TiVMo2N4 (P3m1, No. 156), (11-20) facet, 4.2 Å thick film; r²SCAN; average distance from each atom to its closest neighbor 1.994 angstrom; geometric slab thickness excluding atomic radii 2.733 angstrom; separation of the closest pair of atoms 1.905 angstrom
CrCo5 (C2/m, No. 12), (100) facet, 11.0 Å thick film; PBEsol (remark: doubtful); average distance from each atom to its closest neighbor 2.386 angstrom; geometric slab thickness excluding atomic radii 9.608 angstrom; separation of the closest pair of atoms 2.350 angstrom
Sc3Se (Cmcm), (001) surface, 4.2 Å film; r²SCAN; average distance from each atom to its closest neighbor 2.786 angstrom; geometric slab thickness excluding atomic radii 3.310 angstrom; separation of the closest pair of atoms 2.745 angstrom
MgRh2Zn2 (P4/mbm), (100) surface, 6.9 Å film; r²SCAN; average distance from each atom to its closest neighbor 2.535 angstrom; geometric slab thickness excluding atomic radii 5.805 angstrom; separation of the closest pair of atoms 2.493 angstrom